r2SCAN meta-GGA run on NbSi3C4 [P3m1], P substituting for Si (site 2 of 3), 1 in 12 finished: substitution energy = 1.01 eV
GGA-PBE run on hcp Os, substitutional Ir, 1 out of 36 finished: substitution energy = -0.06 eV
GGA-PBE run on orthorhombic Ag2GeS3 [No. 36], (010) face, d_slab = 7.0 Å finished: ionization potential = 5.74 eV
GGA-PBE run on wurtzite SiGe [P63mc], (11-20) surface, 7.9 Å film, hydrogen-capped finished: surface energy relative to the bulk and H2 molecules = 0.238 J/m²
r2SCAN meta-GGA run on rhombohedral ordered KCl0.5Br0.5 [No. 166], Se atom occupying a Cl lattice site, 1 out of 7 finished: net spin moment of the cell = 0.998 μB, largest spin moment on one atom = 0.512 μB
PET-MAD-S 1.6 (machine-learned potential) run on ZrNb3C2N2 [P3m1], neutral N vacancy (next to 6 Nb), 32-atom cell, from the pure elements finished: formation energy = 2.30 eV
MACE-MPA-0 (machine-learned potential) run on orthorhombic ordered Sn0.5Ge0.5O2 [No. 31], neutral missing O atom (next to 3 Sn), 24-atom cell, chemical potentials of the pure elements finished: formation energy = 4.08 eV
SCAN run on Sr2TiRuO6 [I4/m] (remark: doubtful: the cell and its end members may not have kept one structure) finished: energy of mixing from SrRuO3 and SrTiO3 in the I4/mcm structure = -16.61 meV/atom